{"formula": "MoAg6", "sg": "Fm-3m", "case": "-1.5% uniaxial strain along [111], other dimensions held", "xc": "MACE-MPA-0 (machine-learned potential)", "E_strain [meV per atom]": 2.013, "longitudinal stress in uniaxial tension (+) or compression (−) [GPa]": -2.244}
{"formula": "Hf₃VSe₈", "case": "sheet, both in-plane lattice constants changed by -1.6%", "xc": "PBEsol", "remark": "doubtful", "E_strain [meV per atom]": 5.056, "mean in-plane 2D stress (positive = tensile) [N/m]": -1.397}
{"formula": "Bi₃SbSe₂Te₄", "case": "sheet, both in-plane lattice constants changed by +0.75%", "xc": "PET-OMat-S (machine-learned potential)", "E_strain [meV per atom]": 0.736, "mean in-plane 2D stress (positive = tensile) [N/m]": 0.472}
{"formula": "2H-silicon carbide", "sg": "P6₃mc", "case": "under biaxial strain of +1.5% in the (0001) plane, other dimensions fixed", "xc": "GFN1-xTB (tight binding)", "E_strain [meV per atom]": 7.958, "average in-plane stress (tensile positive) [GPa]": 7.279}